First-principles data

| crystal | theory | density ρ [g/cm^3] | decomposition energy (negative if stable) [meV atom⁻¹] | crystal binding energy relative to isolated atoms [eV atom⁻¹] | total density of states (TDOS) at EF [per eV per atom] | observed |
|---|---|---|---|---|---|---|
| A15 trichromium silicide | GGA-PBE | 6.65 | -138 | 4.57 | 0.69 | density = 6.46 g/cm³ (X-ray density) |